Computed values

Cd2NF in Fd-3m | PET-MAD-S 1.6 (machine-learned potential) | longitudinal speed of sound in a polycrystal: 4.297 km/s | transverse speed of sound in a polycrystal: 1.939 km/s | elastic Debye temperature: 267.7 K
Hf5Mn4Ru in P4/mmm | PBEsol | lowest optical phonon at the zone centre (negative if imaginary): 41.47 cm⁻¹
Mn2B3 in Cmcm, spins alternating (001) planes | HSE12s | density of states within about 0.2 eV of the Fermi level: 0.225 states/eV per atom | largest spin moment on one atom: 3.595 μB
Bi2O2Se in I4/mmm, +0.75% shear strain between [001] and [100] | r2SCAN | energy relative to the unstrained cell: 0.028 meV/atom | shear stress: 0.060 GPa
AlSe2 in P-3m1 | r2SCAN+D3(BJ) | density of states within about 0.2 eV of the Fermi level: 0.623 states/eV per atom | mean Fermi velocity: 5.429 10⁵ m/s | energy relative to the P1 structure: 110.2 meV/atom
ScB2N3 in P6_3/m, on the lattice of AlB2N3 | r2SCAN+SOC | hole mass (harmonic mean over directions): 1.745 m_e
YFe2Al2 in I4/mmm, no spin | PBEsol | calculated band gap: 0.00 eV
CuFeBr2I2 in P1, +1% biaxial strain in the (001) plane | r2SCAN+rVV10 (remark: doubtful) | hole mass (harmonic mean over directions): 1.897 m_e
La3NbO7 in Pnma, -2.4% biaxial strain in the (100) plane | r2SCAN | static dielectric constant: 41.3
AgSc4AlSe8 in P-42m | MS2 | hole mass (harmonic mean over directions): 1.195 m_e
Y5CSe4 in I4/m | HSE06 | volume: 22.4 Å³ per atom
Au4Ag2Cd3 in C2/m, -0.8% biaxial strain in the (010) plane | MACE-MPA-0 (machine-learned potential) | volume: 19.3 Å³ per atom
Ca3Hf2Se7 in I4/mmm | BLYP | density of states within about 0.4 eV of the Fermi level: 0.111 states/eV per atom
CdHg3ZnSe5 in Imm2 | PBE0 | calculated band gap: 1.06 eV
C2H7N3O2 in P-1, +1.2% biaxial strain in the (010) plane | HSE06+D3 | longest distance from C to its first shell of neighbours: 1.096 Å | strain normal to the (010) plane: -0.939 %
V2Fe2PtNi3 in I4mm | PBEsol | density of states within about 0.2 eV of the Fermi level: 0.808 states/eV per atom | spin polarisation near the Fermi level: 0.06 % | shear modulus (Hill average): 104.4 GPa | Young's modulus (Hill average): 270.9 GPa | elastic constant C11: 286.4 GPa | elastic constant C12: 201.8 GPa
Sr4Al5Zn in Amm2 | SevenNet-0 (machine-learned potential) (remark: doubtful: it relaxed to a cell whose proportions differ from the given one's by over 8%) | formation energy: -0.22 eV per atom
SrZnSi in P-6m2 | RPA@r2SCAN (remark: doubtful: it includes the strain energy of another functional's geometry) | formation energy: -0.43 eV per atom
MoCo6Ti5 in Cmmm | PBEsol (remark: without LO-TO splitting) | highest zone-center phonon frequency: 324 cm⁻¹
Fe3SiTe2 in P6_3/mmc | r2SCAN+rVV10 | elastic constant C13: 12.49 GPa | elastic constant C33: 50.66 GPa | elastic constant C44: 12.55 GPa | largest spin moment on one atom: 2.762 μB | Poisson's ratio (Hill average): 0.310
Fe5PtPdNi in Amm2, +1% biaxial strain in the (001) plane | MACE-MPA-0 (machine-learned potential) | energy relative to the unstrained cell: 0.871 meV/atom | mean in-plane stress, positive in tension: 1.013 GPa
YLuAl2O6 in P-3m1 | DD-r2SCANH | calculated band gap: 6.54 eV
BeAl2P2 in P6_3/mmc | PBEsol | volume: 16.7 Å³ per atom
AuSb2 in Fm-3m | PBEsol (remark: without LO-TO splitting) | highest zone-center phonon frequency: 110 cm⁻¹
Ca3CdO4 in R-3m | PBEsol | volume: 13.4 Å³ per atom
In2NBi in P4/nmm | HSE06 (remark: doubtful: it includes the strain energy of another functional's geometry) | formation energy: 0.37 eV per atom
Zr2TaMn3 in P4/mmm, +0.8% uniaxial strain along [001] | r2SCAN | density of states within about 0.2 eV of the Fermi level: 1.148 states/eV per atom | largest spin moment on one atom: 3.006 μB
Ru2FeAl in Fm-3m, -0.8% biaxial strain in the (110) plane | r2SCAN (remark: not the ground state) | net magnetic moment: 0.80 μB per atom
beta-Mo2N, +1.2% shear strain between [110] and [001] | SCAN | density of states within about 0.2 eV of the Fermi level: 0.657 states/eV per atom
VFeAs2 in Pmc2_1, spins up-down-up-down | LDA | net magnetic moment: 0.00 μB per atom
ordered Hf0.5Ti0.5ZrO in P1, at 1.5 GPa | r2SCAN | density of states within about 0.4 eV of the Fermi level: 0.322 states/eV per atom
C11b U2Mo | r2SCAN | lattice constant a: 3.408 Å | lattice constant c: 9.654 Å | density: 16.94 g/cm³ | mean distance to the nearest neighbour: 2.832 Å [experiment: a = 3.427, c = 9.834 Å (γ, C11b)]